Task: estimate the PBE result for TiSi (space group Cmmm) (+3% biaxial strain in the (001) plane).
Answer: mean atomic volume 15 Å3/atom

Q: What does PET-MAD-S 1.6 (machine-learned potential) give for Au2ZnSnS4 (space group I-42m)?
A: The ΔH<sub>f</sub> is -0.3 eV atom⁻¹.

Q: What does PET-MAD-S 1.6+D3(BJ) (machine-learned potential) give for Zr<sub>3</sub>HfO<sub>8</sub> (space group P-4m2, #115) (under uniaxial strain of +2% in the [110] direction, other dimensions fixed)?
A: The strain energy E<sub>s</sub> is 6.514 meV/atom and the σ (uniaxial, tension positive) is 9.187 GPa.

Q: What does PBEsol give for Al<sub>2</sub>TlCAs (space group P4mm, #99) (lattice fixed to that of TlAl<sub>2</sub>CP) (remark: doubtful)?
A: The electronic density of states near the Fermi level (within about 0.2 eV) is 0.124 states/eV per atom.

Q: What does HSEsol give for GeSi<sub>2</sub>C<sub>3</sub> (space group P6<sub>3</sub>mc, #186) (-2.4% equibiaxial strain in (11-20))?
A: The theoretical energy band gap is 2.4 eV.

Task: estimate the PBE+U result for NiZnLiF<sub>6</sub> (space group P-31c, #163).
Answer: a 5.020 Å and c-axis length 8.981 Å

Task: estimate the revPBE result for In<sub>3</sub>Ag<sub>5</sub>Sb<sub>4</sub> (space group Pmm2, #25) (ε<sub>biax</sub> = +1.6% in the (001) plane, all other strains zero).
Answer: electronic density of states near the Fermi level (within about 0.4 eV) 0.376 states/eV per atom

Task: estimate the PBE result for NiMn<sub>3</sub> (space group Pm-3m, #221) (remark: not the ground state).
Answer: spin polarisation of the electronic states near the Fermi level 14.85 % and maximum local spin moment 0.388 Bohr magnetons

Task: estimate the EAM (force field) result for Cu<sub>3</sub>Pt<sub>2</sub>Co<sub>3</sub> (space group P4mm, #99) (-3% equibiaxial strain in (001)).
Answer: mean atomic volume 12 Å3/atom

Task: estimate the PBE+D3(BJ) result for SiSe<sub>2</sub> (space group Ibam, #72).
Answer: low-frequency dielectric constant 7

Task: estimate the PET-OMat-S (machine-learned potential) result for SnSi5 (space group C2/m).
Answer: minimum optical phonon frequency ω<sub>min</sub> at the Γ point (imaginary modes negative) 61.76 cm-1

Q: What does HSE06@PBE give for ZrSiC<sub>2</sub> (space group P6<sub>3</sub>mc, #186)?
A: The theoretical smallest direct gap is 1.649 eV.

As measured, TiS2 (P-3m1) has a density of 3.27 g/cm³ (C6) and a = 3.405 Å (CdI2 type).
Q: What does PBE+D3(BJ) give for TiS2 (space group P-3m1)?
A: The crystallographic density D<sub>x</sub> is 3.451 g/cc, the avg. NN distance r<sub>NN</sub> is 2.409 Å, the a is 3.358 Å, the c-axis length is 5.519 Å and the average Ti-site bond length (6 nearest neighbors) is 2.409 Å.

Task: estimate the rev-vdW-DF2 result for W<sub>2</sub>S<sub>3</sub>Se (space group Pm, #6) (remark: doubtful: it includes the strain energy of another functional's geometry).
Answer: ΔH<sub>f</sub> -0.9 eV atom⁻¹

Task: estimate the PBEsol result for a sheet of SnBiSbSe4 (remark: doubtful).
Answer: ionization potential 5.4 eV

Q: What does PBE give for Pb<sub>2</sub>SbBr (space group P3m1, #156) (+1.5% equibiaxial strain in (0001))?
A: The mean atomic volume is 40 Å3/atom.